Crystal  Symmetry  Functional  Valence-band separation E$_{v1}$ − E$_{v2}$ [eV]
RbNaTlF3  P21/m  r2SCAN  0.00
alpha′-Ca(BH4)2  I-42d  r2SCAN  0.00
tetragonal CsNa$_2$Ca$_2$F$_7$  I4/mmm, No. 139  r2SCAN  0.00
rhombohedral CsNaTc$_2$O$_8$  R$\bar{3}$m, No. 166  r2SCAN  0.00
trigonal AcAuAsH  P3m1, No. 156  r2SCAN  0.00
triclinic C$_{10}$H$_{18}$N$_4$O$_4$S$_3$  P$\bar{1}$, No. 2  r2SCAN+rVV10  0.00
BaCaCdAs2  Cmc21  r2SCAN+rVV10  0.00
RbLiMgO2  C2/m  r2SCAN  0.00